Calculated properties

bare Si(001)-2×1, band of the O-H stretch of OH bonded to Si (one mode per cell) at the reacting site after the step H2O(g) → OH* + H* (at the two atoms of one dimer (bare Si and bare Si)), 2.4 nm² surface cell by GGA-PBEsol (remark: not checked against measurements; the product may have lower forms; rough, from few k-points) => infrared intensity (per cell, summed over both in-plane directions) 96 km/mol